With LDA, we obtain for La8SeO3 (Cm) (remark: doubtful: it includes the strain energy of another functional's geometry) a mixing energy relative to La2O and La2Se in the P63mc structure of 54.58 meV per atom.